Simulation summary

Within r2SCAN, an O atom (neighbours Ga at 1.81 Å (which has 4 O), Ga at 1.83 Å (4 O); 2.63 Å from the defect) at an O vacancy holding one H (charge +1; as H on metal; the missing O was bonded to 1 In, 2 Ga and 1 Zn; nearest metals Ga at 1.7 Å, In at 2.5 Å, Ga at 2.6 Å, Zn at 2.7 Å and Ga at 3.4 Å) in low-density a-InGaZnO4 (ρ = 5.53 g/cm³) (remark: not checked against measurements; a learned potential made the glass; without the cell's charged background, about 0.2 eV higher per unit of positive charge; with the core hole its sign may differ) is found to have an O 1s binding energy shift without final-state effects, relative to the O average in the defect-free film of -0.63 eV and an initial-state chemical shift of the O 1s XPS binding energy from the same atom's defect-free value of -0.62 eV.

the dissociation step *COH → *OH + *C on the Si-terminated (10-12) facet of TaSi2 was studied in harmonic transition-state theory on RPBE//rev-vdW-DF2 (remark: the surface itself rearranges), where its log10 of the reverse rate constant in s⁻¹ at 300 °C, per site at unit coverages equals -0.3.

free-standing 2H-MoS2 monolayer with Ga at the S site was studied in r2SCAN+rVV10, where its equilibrium charge state at midgap equals 0.00 e.

a pair of neutral Ti and Co atoms in vacuum (lowest-energy state found, zero impact parameter, as a function of c.m. collision energy) was studied in scalar-relativistic LDA (remark: not checked against measurements), where its r_min(E = 1000 eV) equals 0.508 angstrom and its r_min(E = 3000 eV) equals 0.3443 angstrom.